ωB97X-D3(BJ) predicts that the transition state of the gas-phase ligand exchange NiCp(NO) + AlH3 → NiH(NO) + AlH2Cp (step 1 of 2 on the singlet surface) (remark: spin-contaminated) has a Ni-C distance (bond that the reaction breaks) of 2.13 Å, a Ni-C Mayer bond order (bond that the reaction breaks) of 1.70, a Al-H distance (bond that the reaction breaks) of 1.60 Å, a Al-H Mayer bond order (bond that the reaction breaks) of 0.89, a Ni-H distance (bond that the reaction forms) of 2.55 Å and a Ni-H Mayer bond order (bond that the reaction forms) of 0.06.